DFT results

DD-RSH-CAM run on ordered In₀.₂₅Al₀.₇₅P (space group P4̄3m), zinc interstitial (Znᵢ), chemically ordered alloy (remark: this charge state isn't settled) finished: distance from the Zn atom to its nearest neighbour, P (charge +2) = 2.37 Å, distance from the Zn atom to its nearest neighbour, P (charge +1) = 2.39 Å, distance from the Zn atom to its nearest neighbour, Al (charge 0) = 2.55 Å